RuPt<sub>2</sub>Al<sub>4</sub> [R-3m, no. 166]; r2SCAN; formation enthalpy: -1.03 eV per atom
Y<sub>6</sub>IrRhO<sub>14</sub> [C2, no. 5]; r2SCAN (remark: doubtful: it includes the strain energy of another functional's geometry); formation enthalpy: -2.94 eV per atom
K4Pt2Te3Se [Cm]; PET-OMAD-S (machine-learned potential); formation enthalpy: -0.78 eV per atom
ZrAg<sub>2</sub>In [P4mm, no. 99]; r2SCAN; formation enthalpy: -0.12 eV per atom
Ni<sub>6</sub>Cu<sub>2</sub>SnPb<sub>11</sub> [Pm, no. 6]; rev-vdW-DF2 (remark: doubtful: it includes the strain energy of another functional's geometry); formation enthalpy: 0.10 eV per atom
RaPtCl<sub>6</sub> [R-3m, no. 166]; HSE06; formation enthalpy: -1.34 eV per atom
Ti<sub>4</sub>RhAg [P4/mmm, no. 123]; HSE06 (remark: doubtful: it includes the strain energy of another functional's geometry); formation enthalpy: -0.40 eV per atom
CoNb<sub>2</sub>Se<sub>6</sub> [C2/m, no. 12]; rev-vdW-DF2; formation enthalpy: -0.65 eV per atom